Calculated properties

With r²SCAN+rVV10, we obtain for a P atom occupying a S lattice site (site 1 of 4) in Ga5Al3Se4S4 [P3m1] (1 in 12) (remark: doubtful) a net spin magnetisation per cell of 0.125 Bohr magnetons and a largest single-site spin moment (m_max) of 0.033 Bohr magnetons. With r2SCAN, we obtain for a Ta atom occupying an Al lattice site in rhombohedral lanthanum aluminate (1 in 8) a net spin magnetisation per cell of 2 Bohr magnetons. Calculations on Pb substituting for B in Mg3BN3 [P4/mmm] (1 in 8) with SOGGA (remark: doubtful) yield a net spin magnetisation per cell of 0.001 Bohr magnetons and a largest single-site spin moment (m_max) of 0.000 Bohr magnetons. With LDA, we obtain for Bi substituting for S in chalcopyrite AgInS2 [I-42d] (1 in 16) a net spin magnetisation per cell of 0.926 Bohr magnetons and a largest single-site spin moment (m_max) of 0.494 Bohr magnetons. With rVV10, we obtain for a Ru atom occupying a Ga lattice site in β-gallium selenide (1 in 16) a net spin magnetisation per cell of 1 Bohr magnetons and a largest single-site spin moment (m_max) of 0.572 Bohr magnetons. With LDA, we obtain for a Cl atom occupying a S lattice site in CsCuS [Cmcm] (1 in 12) a net spin magnetisation per cell of 0.996 Bohr magnetons and a largest single-site spin moment (m_max) of 0.305 Bohr magnetons. Calculations on a Mn atom occupying a Cu lattice site in CuBC4N4 (copper(I) tetracyanoborate) [P-43m] (1 in 4) with PBEsol yield a net spin magnetisation per cell of 4 Bohr magnetons and a largest single-site spin moment (m_max) of 3.034 Bohr magnetons. Calculations on a N atom occupying an O lattice site (6-fold site) in hexagonal yttrium oxide [P-3m1] (1 in 18) with PBEsol yield a net spin magnetisation per cell of 1 Bohr magnetons. With r²SCAN+rVV10, we obtain for a Cr atom occupying a Si lattice site in CaIrO3-type magnesium metasilicate (25% Cr) a net spin magnetisation per cell of 2 Bohr magnetons and a largest single-site spin moment (m_max) of 1.818 Bohr magnetons. With r²SCAN+rVV10, we obtain for an As atom occupying a S lattice site (5-fold site) in LaAuS2 [Pbcm] (1 in 16) a net spin magnetisation per cell of 1 Bohr magnetons and a largest single-site spin moment (m_max) of 0.260 Bohr magnetons. With r²SCAN+rVV10, we obtain for Fe substituting for Si in CuSiO3 [Pmma] (1 in 6) (remark: not the ground state) a net spin magnetisation per cell of 10 Bohr magnetons and a largest single-site spin moment (m_max) of 3.802 Bohr magnetons. With r2SCAN, we obtain for an As atom occupying a Se lattice site in LiCu2TaSe4 [P-42m] (1 in 16) a net spin magnetisation per cell of 0.999 Bohr magnetons and a largest single-site spin moment (m_max) of 0.209 Bohr magnetons. Calculations on In substituting for Sr in SrO2 [Cmcm] (1 in 12) with PBEsol yield a net spin magnetisation per cell of 1 Bohr magnetons and a largest single-site spin moment (m_max) of 0.226 Bohr magnetons. With r2SCAN, we obtain for a neutral Ti vacancy in BaAl2Ti2O8 [P-3] (26-atom cell) a net spin magnetisation per cell of 4 Bohr magnetons and a largest single-site spin moment (m_max) of 0.863 Bohr magnetons. With TASK, we obtain for a neutral Al vacancy (site 1 of 2) in Al4ZrTiO10 [Amm2] (48-atom cell) a net spin magnetisation per cell of 3 Bohr magnetons and a largest single-site spin moment (m_max) of 0.733 Bohr magnetons. Calculations on a Mn atom occupying a Cu lattice site in stannite Cu2HgSnSe4 (1 in 8) with r2SCAN (remark: doubtful: the moment doesn't fit the electron count, so bands are partly filled on this k-mesh) yield a net spin magnetisation per cell of 4.49 Bohr magnetons and a largest single-site spin moment (m_max) of 4.374 Bohr magnetons. Calculations on a Pt atom occupying an Ir lattice site in FeIr3 [Pm-3m] (8.33% Pt) with r2SCAN (remark: doubtful) yield a net spin magnetisation per cell of 15.46 Bohr magnetons and a largest single-site spin moment (m_max) of 3.318 Bohr magnetons. Calculations on a neutral P vacancy (site 1 of 5) in Ga3Al5P5As3 [Cm] (32-atom cell) with r2SCAN (remark: doubtful) yield a net spin magnetisation per cell of 0.333 Bohr magnetons and a largest single-site spin moment (m_max) of 0.063 Bohr magnetons. Calculations on a Ge atom occupying a Bi lattice site in MnBi2S4 [I41/amd] (1 in 8) with PBEsol (remark: doubtful) yield a net spin magnetisation per cell of 0.001 Bohr magnetons and a largest single-site spin moment (m_max) of 3.898 Bohr magnetons. Calculations on a Cr atom occupying a Ti lattice site in rhombohedral barium titanate [R3m] (7.14% Cr) with r²SCAN+rVV10 yield a net spin magnetisation per cell of 2 Bohr magnetons and a largest single-site spin moment (m_max) of 1.798 Bohr magnetons. With HISS, we obtain for an Ag atom occupying a Zn lattice site in ordered Hg0.8Zn0.2Se [I-4m2] (1 in 5) (remark: doubtful) a net spin magnetisation per cell of 0.250 Bohr magnetons and a largest single-site spin moment (m_max) of 0.026 Bohr magnetons. With LDA, we obtain for Hf substituting for Sc in MgScCrS4 [Imma] (1 in 4) (remark: doubtful: the moment doesn't fit the electron count, so bands are partly filled on this k-mesh) a net spin magnetisation per cell of 12.56 Bohr magnetons and a largest single-site spin moment (m_max) of 2.959 Bohr magnetons. Calculations on Sb substituting for Cd (next to 4 Se) in Cd3Se2Te [P31m] (1 in 18) with MGGAC yield a net spin magnetisation per cell of 0.995 Bohr magnetons and a largest single-site spin moment (m_max) of 0.348 Bohr magnetons. With r²SCAN+rVV10, we obtain for neutral antisite Al on the As sublattice (site 4 of 4) in Ga3Al2PAs4 [P1] (30-atom cell) (remark: doubtful) a net spin magnetisation per cell of 0.134 Bohr magnetons and a largest single-site spin moment (m_max) of 0.019 Bohr magnetons. With mTASK, we obtain for a neutral Cs vacancy (6-fold site) in Cs3NaMo2O8 [P-3m1] (28-atom cell) a net spin magnetisation per cell of 1.001 Bohr magnetons and a largest single-site spin moment (m_max) of 0.263 Bohr magnetons. Calculations on a neutral vacancy on the Ga sublattice (site 1 of 6) in ordered In0.25Ga0.75N [P3m1] (48-atom cell) with r²SCAN+D3(BJ) yield a net spin magnetisation per cell of 2.983 Bohr magnetons and a largest single-site spin moment (m_max) of 0.588 Bohr magnetons. Calculations on a N atom occupying an O lattice site (site 4 of 6) in Al4GeSiO10 [Amm2] (1 in 30) with AM05 yield a net spin magnetisation per cell of 1 Bohr magnetons and a largest single-site spin moment (m_max) of 0.552 Bohr magnetons. Calculations on a Zn atom occupying a vanadium lattice site in α-vanadium pentoxide (1 in 8) with LDA+U yield a net spin magnetisation per cell of 2.909 Bohr magnetons and a largest single-site spin moment (m_max) of 1.645 Bohr magnetons. With r2SCAN, we obtain for a Nb atom occupying a Ti lattice site (8-fold site) in Cs4Ti3S14 [C2/c] (1 in 6) a net spin magnetisation per cell of 1 Bohr magnetons and a largest single-site spin moment (m_max) of 0.548 Bohr magnetons. Calculations on a neutral Sn vacancy in SnGe2C [P-6m2] (32-atom cell) with LDA (remark: doubtful: the moment doesn't fit the electron count, so bands are partly filled on this k-mesh) yield a net spin magnetisation per cell of 0.745 Bohr magnetons and a largest single-site spin moment (m_max) of 0.080 Bohr magnetons. With WC, we obtain for a neutral Se-on-Au antisite in LiLa2AuO2Se2 [P-4m2] (32-atom cell) a net spin magnetisation per cell of 1 Bohr magnetons and a largest single-site spin moment (m_max) of 0.319 Bohr magnetons. With r²SCAN+D3(BJ), we obtain for a Sr atom occupying a K lattice site (6-fold site) in K2NaBP2 [C2/m] (1 in 12) a net spin magnetisation per cell of 1 Bohr magnetons and a largest single-site spin moment (m_max) of 0.049 Bohr magnetons.